{"formula": "an α-In2Se3-type monolayer of Ga2S2Se (S-Ga-S-Ga-Se from the bottom)", "case": "the polar form is the one with its fourfold metal below, uniform polarization reversal at fixed lattice, starting with the fourfold metal below and sixfold above, s is the path length over all atoms", "xc": "r2SCAN+rVV10", "remark": "not checked against measurements", "energy relative to the start at s = 4.28 Å [meV per 5-atom cell]": 29.5}